When rock-salt MgO with 2 Ga on Mg sites and 1 Mg vacancy in a 16-formula-unit supercell (lowest-energy arrangement identified, zero stress, space group I4/mmm) is calculated with r²SCAN+rVV10 (remark: not checked against measurements), the O contribution to the valence band maximum is 0.95.
We ran r²SCAN+rVV10 on a (100) superlattice of anatase TiO2 and SnO2 (2 and 2 cation planes in turn, stress-free, space group Pmna) (remark: not checked against measurements) and found that its O contribution to the valence band maximum is 0.96, its Ti contribution to the conduction band minimum is 0.86 and its O contribution to the conduction band minimum is 0.13.
We ran r²SCAN+rVV10 on a perovskite SrZrO3 supercell of 8 formula units with 2 Zr replaced by Y and 1 O removed (configuration: lowest-energy found, stress: none, space group: Pm) (remark: not checked against measurements) and found that its O contribution to the valence band maximum is 0.89, its Y contribution to the valence band maximum is 0.07, its Y contribution to the conduction band minimum is 0.49, its Sr contribution to the conduction band minimum is 0.26 and its O contribution to the conduction band minimum is 0.24.
When the 8-formula-unit perovskite BaZrO3 cell containing 1 Bi and 1 Na in place of Ba atoms (configuration: lowest-energy found, stress: none, space group: Pm) is calculated with r²SCAN+rVV10 (remark: not checked against measurements), the O contribution to the valence band maximum is 0.99, the Zr contribution to the conduction band minimum is 0.85, the O contribution to the conduction band minimum is 0.08 and the Ba contribution to the conduction band minimum is 0.05.
We ran r²SCAN+rVV10 on a periodic (111) heterostructure of alternating BaTiO3 and BaSnO3 perovskite layers (1 and 1 cation planes in turn, stress-free, space group Fm-3m) (remark: not checked against measurements) and found that its O contribution to the valence band maximum is 0.99, its Ti contribution to the conduction band minimum is 0.90 and its O contribution to the conduction band minimum is 0.07.
When a coherent, periodic multilayer of rock-salt-type MgO and BeO with layers parallel to (001) (2 and 1 cation planes in turn, stress-free, space group Cm) is calculated with r²SCAN+rVV10 (remark: not checked against measurements; the rock-salt cell is probably only metastable; functionals give different forms of the rock-salt cell), the O contribution to the valence band maximum is 0.96, the O contribution to the conduction band minimum is 0.52, the Mg contribution to the conduction band minimum is 0.27 and the Be contribution to the conduction band minimum is 0.21.